r²SCAN+D3(BJ) gives 3R-TaS2 (-2% biaxial strain in the (0001) plane) a lowest optical phonon at the zone centre (negative if imaginary) of 240.9 cm⁻¹.
OFR2 predicts that triclinic CsVOBrCl3 (P1, triclinic) (+1% biaxial strain in the (100) plane) has an energy relative to the unstrained cell of 0.168 meV/atom and a mean in-plane stress, positive in tension of 0.160 GPa.
DFT (LDA) gives MoWF10 (P-1) a largest spin moment on one atom of 0.960 μB.
DFT (r2SCAN) predicts that cubic Cs2SrPbCl6 (Fm-3m, cubic) has a mean electron mass of 0.61 m_e.
hybrid DFT (HSE06) predicts that cubic TaFe2In (Fm-3m, cubic) has a volume of 13.9 Å³/atom.
DFT (r2SCAN) gives trigonal Mg2EuAs2 (P-3m1, trigonal) a volume of 24.1 Å³/atom.
mBEEF gives Na2RaSnSe4 (I-42m) a volume of 31.3 Å³/atom.
DFT-PBEsol gives orthorhombic La2NiSi3 (Pmm2, orthorhombic) a density of states within about 0.2 eV of the Fermi level of 0.465 states/eV per atom, a Drude plasma energy (mean over directions) of 2.292 eV and a resistivity times mean free path, ρλ (mean over directions) of 35.98 10⁻¹⁶ Ω m².
r²SCAN+D3(BJ) predicts that monoclinic C2BiO3 (C2/m, monoclinic) has a hole mass (harmonic mean over directions) of 0.679 m_e.
DFT (r2SCAN) predicts that tetragonal Rh2Cu3 (I4/mmm, tetragonal) (at 16 GPa) (remark: without LO-TO splitting) has a top optical phonon of 289 cm-1.
HSE12s+SOC predicts that tetragonal TaAl (P4/nmm, tetragonal) has a density of states within about 0.2 eV of the Fermi level of 0.458 states/eV per atom and a mean Fermi velocity of 5.885 10⁵ m/s.
PET-OMat-S+D3(BJ) (machine-learned potential) gives K2Li2TiTe4 (C222) a bulk modulus of 17 GPa.
DFT (LDA) gives Nb5Cr (Cmmm) a density of states within about 0.2 eV of the Fermi level of 1.275 states/eV per atom.
DFT (r2SCAN) predicts that orthorhombic Nb11Os (Immm, orthorhombic) (at 6 GPa) has a longest distance from Os to its first shell of neighbours of 2.790 Å and a change in volume of -2.941 %.
PET-MAD-S 1.6 (machine-learned potential) predicts that cubic YAlF6 (Fm-3m, cubic) has a shear modulus (Hill average) of 43.14 GPa, a Young's modulus (Hill average) of 112.6 GPa, an elastic constant C11 of 249.6 GPa, an elastic constant C12 of 19.57 GPa, an elastic constant C44 of 19.18 GPa and a Poisson's ratio (Hill average) of 0.305.
r²SCAN+D3(BJ) predicts that monoclinic BaHOAt (C2/m, monoclinic) has a hole mass (harmonic mean over directions) of 1.217 m_e and a highest zone-centre vibration of the computed cell of 3765 cm⁻¹.
DFT (r2SCAN) predicts that BaSr2Pd6Sn3 (C2/m) has an energy of formation of -0.73 eV/atom.
DFT (LDA) gives monoclinic Rb2SrCd2O4 (C2/m, monoclinic) (remark: without LO-TO splitting) a top optical phonon of 513 cm-1.
hybrid DFT (HSE06) predicts that rhombohedral LaYPS (R3m, rhombohedral) has a calculated band gap of 0.00 eV.
hybrid DFT (HSE06) gives 8H-ZnS (-1.2% biaxial strain in the (10-10) plane) a calculated smallest direct gap of 3.342 eV, an energy relative to the unstrained cell of 2.455 meV/atom and a mean in-plane stress, positive in tension of -1.652 GPa. As measured, unstrained ZnS (8H, P63mc) has a band gap of 3.83 eV.
r²SCAN+D3(BJ) predicts that tetragonal SrGaN (P4/nmm, tetragonal) (-3% uniaxial strain along [100]) has a density of states within about 0.2 eV of the Fermi level of 0.169 states/eV per atom, an energy relative to the unstrained cell of 4.862 meV/atom and a uniaxial stress, positive in tension of -2.879 GPa.
r²SCAN+D3(BJ) predicts that trigonal NbSnS2Se2 (P-3m1, trigonal) (-1.2% biaxial strain in the (0001) plane) has a strain normal to the (0001) plane of 0.817 %.
AM05 predicts that tetragonal CoPdCu2N (P4/mmm, tetragonal) (-1.5% biaxial strain in the (001) plane) has a net moment of 0.29 μB/atom.
DFT (r2SCAN) predicts that monoclinic Rb2NaGaI4 (P2/m, monoclinic) (at 2 GPa) has a lowest optical phonon at the zone centre (negative if imaginary) of 25.02 cm⁻¹, a mean electronic relative permittivity of 3.738 and a long-wavelength refractive index (mean over directions) of 1.933.